Calculated properties

CrI3, sheet by DFT (r2SCAN) (remark: doubtful: it includes the strain energy of another functional's geometry) -> energy of formation -0.81 eV/atom
B1 Cu2 Ga1 S4 (100) surface (I-4, No. 82), 12.7 Å thick film by DFT-PBE -> electron affinity 4.26 eV
Be1 Co2 Ti1 (110) surface (Fm-3m, No. 225), 3.9 Å thick film by DFT-PBE -> work function 4.26 eV
HfZrO4 (HZO) (I-4m2, No. 119) by HSE06@PBE -> calculated smallest direct gap 6.279 eV
Cs4NaLi3Si2O8 (P1) by MACE-MPA-0 (machine-learned potential) -> energy of formation -2.23 eV/atom
Cd1 Hg2 S4 Zn1 (Amm2, No. 38) by Stillinger-Weber (force field) -> transverse speed of sound in a polycrystal 2.096 km/s, elastic Debye temperature 243.4 K
PtNiGeSi (P21/m) by DFT-PBE -> energy of formation -0.49 eV/atom
NbMo2S6 (Cm), sheet, 2 layers by DFT (LDA) -> density of states within about 0.2 eV of the Fermi level 0.436 states/eV per atom
3R-tantalum disulfide, 2D sheet, thickness 1 layer by r2SCAN+D3(BJ) -> energy of formation -1.17 eV/atom
Ge1 Sn1 (0001) surface (R-3m, No. 166), 21.5 Å film with H-terminated surfaces by DFT-PBE -> surface energy relative to the bulk and H2 molecules 0.424 J/m²
Ca3 S2 Se1 (11-20) surface (P-6m2, No. 187), 10.0 Å thick film by DFT-PBEsol -> ionization energy 4.43 eV
Zn2SeTe (P3m1), (11-20) surface, 8.2 Å film by PW91 -> electron affinity 3.51 eV